[an optimally tuned hybrid with spin-orbit coupling] K2Pb2O3 (I2_13): computed energy gap = 2.09 eV
[r²SCAN] (411)-oriented TaPd8 surface (I4/mmm): vacuum work function = 4.77 eV